Calculated properties

monoclinic AgTeAt (#12) by r²SCAN+rVV10 shifted to the HSE06 gap => refractive index in the long-wavelength limit 3.87, ε_∞ 15.0, refractive index n (λ = 589 nm) 3.91, long-wavelength refractive-index anisotropy 1.831, birefringence (λ = 589 nm) 2.402, photon energy at which the direct absorption coefficient reaches 1 μm⁻¹ 0.75 eV
Y3Pd12Cu (P4/mmm) by r²SCAN => magnetization 0.014 T, spin polarization ratio at the Fermi level -3 %
monoclinic C12H8Br2N2O2Os (#7), 189Os Mössbauer spectrum by r²SCAN+rVV10 => Os IS (vs. 189Ir source) 0.24 mm/s
hexagonal Cs3Rh2H9 (#194) by HSE06 => theoretical smallest direct band-gap energy E_g,dir 3.67 eV, theoretical electronic band gap E_g with SOC included 3.61 eV
orthorhombic HfTa2Ru (#71) by r²SCAN => principal EFG component V_zz at the Hf site 8.58 ×10²¹ V/m², EFG asymmetry parameter η at the Hf site 0.06, magnitude of e²qQ/h at the Hf site 699 MHz, highest-frequency Hf NQR line 150 MHz, principal EFG component V_zz at the Ta site -9.51 ×10²¹ V/m², EFG asymmetry parameter η at the Ta site 0.30
hexagonal Mg3RuPd2In3 (#189) by r²SCAN => principal EFG component V_zz at the Mg site 0.33 ×10²¹ V/m², EFG asymmetry parameter η at the Mg site 0.14, magnitude of e²qQ/h at the Mg site 1.61 MHz, highest-frequency Mg NQR line 0.481 MHz, principal EFG component V_zz at the Ru site 0.68 ×10²¹ V/m², EFG asymmetry parameter η at the Ru site 0.00
rhombohedral MnPt3Sb8 (#148) by r²SCAN => mean Bader effective charge Q_B of Mn 0.56 e, mean Bader effective charge Q_B of Pt -0.87 e, mean Bader effective charge Q_B of Sb 0.25 e
tetragonal UPTe (#139) by r²SCAN => imaginary part of the interband dielectric function at 0.5 eV 26, imaginary part of the interband dielectric function at 0.75 eV 22, imaginary part of the interband dielectric function at 1 eV 24, imaginary part of the interband dielectric function at 1.25 eV 22, imaginary part of the interband dielectric function at 1.5 eV 21, imaginary part of the interband dielectric function at 2 eV 13